(021) orthorhombic ReW3Zr2 surface [#51] by r2SCAN -> surface formation energy 3.2 J/m2